* tetragonal Ga4P3As (I-42m, No. 121): GLLB-SC computed min. direct gap 2.418 eV
* C10H12P2O4 (P-1), at 2 GPa: r2SCAN+D3(BJ) relative volume change -12.18 %
* orthorhombic Sn4ReNb3W4 (Amm2, No. 38): DFT-r2SCAN formation energy 0.02 eV atom⁻¹
* monoclinic V2MgO2F8 (C2/m, No. 12), at p = 1 GPa: r2SCANh computed band gap 4.64 eV
* orthorhombic LuCa3NP2 (Immm, No. 71): DFT-r2SCAN directionally averaged hole effective mass (harmonic mean) 0.267 m₀
* tetragonal SnAlPt2Ca (P4/nmm, No. 129), uniaxially strained by +2% along [110]: DFT-r2SCAN atomic volume 20.4 Å³/atom
* Y2SiSe (R-3m): DFT-PBEsol θD^el 334.1 K
* MnI3 (P63/mcm), spins up-down-up-down: DFT (LDA) largest on-site spin moment 3.618 μ_B, energy relative to the solution from a ferromagnetic initial guess 9.413 meV per Mn atom